compound; space group; theory; remark; ΔEf [eV/atom]
CoK2O2F; P-3m1; r2SCAN+rVV10; doubtful: it includes the strain energy of another functional's geometry; -1.89